Computed values

amorphous 49.4SiO$_2$–15.4Al$_2$O$_3$–27.2GeO$_2$–8B$_2$O$_3$ (mol%)
functional: r²SCAN
remark: a learned potential made the glass
DC dielectric constant: 5.063

amorphous 61.1HfO$_2$–21.5Y$_2$O$_3$–17.4Al$_2$O$_3$ (mol%)
functional: r²SCAN
remark: a learned potential made the glass
DC dielectric constant: 16.762

amorphous Al67Si24Zr9 oxynitride with 35% N
functional: r²SCAN
remark: a learned potential made the glass
DC dielectric constant: 9.338

amorphous 50GeO$_2$–50SiO$_2$ (mol%)
functional: r²SCAN
remark: a learned potential made the glass
DC dielectric constant: 4.595

amorphous 54.5Nb$_2$O$_5$–10.7Ta$_2$O$_5$–13.2ZnO–21.5TeO$_2$ (mol%)
functional: r²SCAN
remark: a learned potential made the glass
DC dielectric constant: 23.079

amorphous Si66Zn23Ca11 oxide
functional: r²SCAN
remark: a learned potential made the glass
DC dielectric constant: 6.272

amorphous 49.3In$_2$O$_3$–43.3MgO–7.5GeO$_2$ (mol%)
functional: r²SCAN
remark: a learned potential made the glass
DC dielectric constant: 13.781

amorphous Si$_{46}$Te$_{31}$S$_{23}$
functional: r²SCAN
remark: a learned potential made the glass
DC dielectric constant: 9.726